1. CrNbSe4, 2D sheet: revPBE density of states within about 0.2 eV of the Fermi energy 0.242 states/eV per atom, DOS spin polarization near EF 33.61 %, largest local spin magnetic moment μ_spin 2.869 μB
2. Cu2BiSb (P-6m2, no. 187), biaxial ε∥ = -3%, (0001) plane: PBE density of states within about 0.2 eV of the Fermi energy 0.410 states/eV per atom, mean Fermi speed 8.318 10⁵ m/s, elastic strain energy 16.52 meV atom⁻¹
3. NbMo2S3Se3 (P3m1), +2.25% biaxial strain in the (0001) plane: PBE+D3(BJ) density of states within about 0.2 eV of the Fermi energy 0.302 states/eV per atom
4. SmPtGa3 (I-4m2, no. 119): WC density of states within about 0.2 eV of the Fermi energy 2.603 states/eV per atom, DOS spin polarization near EF 82.13 %, largest local spin magnetic moment μ_spin 5.589 μB
5. Tc2Al (I4/mmm, no. 139), -1.5% [001] uniaxial strain: r2SCAN density of states within about 0.2 eV of the Fermi energy 0.537 states/eV per atom, mean Fermi speed 4.449 10⁵ m/s, elastic strain energy 1.723 meV atom⁻¹, longitudinal stress in uniaxial tension (+) or compression (−) -2.569 GPa
6. ruthenium (Ru) (Fm-3m, no. 225): PBE density of states within about 0.2 eV of the Fermi energy 1.115 states/eV per atom, mean Fermi speed 6.632 10⁵ m/s, Voigt–Reuss–Hill shear modulus 189.0 GPa, Young's modulus (Voigt–Reuss–Hill average) 469.8 GPa, single-crystal elastic constant C11 472.6 GPa, single-crystal elastic constant C12 220.0 GPa; vs experiment: Ru (P63/mmc): shear modulus = 172.6 GPa, Young's modulus = 414 GPa (static)
7. TiNbRu4IrAl3 (Amm2), -2.25% biaxial strain in the (100) plane: r2SCAN (remark: doubtful) density of states within about 0.2 eV of the Fermi energy 0.360 states/eV per atom
8. TiMo3N4 (P2/m, no. 10), biaxial ε∥ = -2.4%, (100) plane: PBEsol density of states within about 0.2 eV of the Fermi energy 0.413 states/eV per atom, elastic strain energy 27.80 meV atom⁻¹, average in-plane stress (σxx + σyy)/2 (tensile > 0) -19.29 GPa
9. PbSiCSn (Pmm2, no. 25), constrained to the GeSiCSn lattice: PBE density of states within about 0.2 eV of the Fermi energy 0.270 states/eV per atom, mean Fermi speed 8.557 10⁵ m/s
10. CoNiGeSi (Pmn21), on the lattice of NiPtGeSi: revPBE density of states within about 0.2 eV of the Fermi energy 0.512 states/eV per atom
11. ZrNbC2 (R-3m, no. 166): PBE density of states within about 0.2 eV of the Fermi energy 0.325 states/eV per atom, mean Fermi speed 6.201 10⁵ m/s
12. V4CN3 (Pm-3m, no. 221), -3.6% [001] uniaxial strain, lateral dimensions fixed: PBEsol density of states within about 0.2 eV of the Fermi energy 0.687 states/eV per atom, longitudinal stress in uniaxial tension (+) or compression (−) -32.43 GPa